{"formula": "indium sulfide", "sg": "I41/amd, #141", "case": "conduction electrons", "xc": "HSE06 + spin-orbit coupling", "maximum power factor per unit relaxation time (PF/τ) at 300 K [×10¹⁰ W/(m K² s)]": 1.7, "maximum power factor per unit relaxation time (PF/τ) at 600 K [×10¹⁰ W/(m K² s)]": 4.7, "maximum power factor per unit relaxation time (PF/τ) at 900 K [×10¹⁰ W/(m K² s)]": 8.3}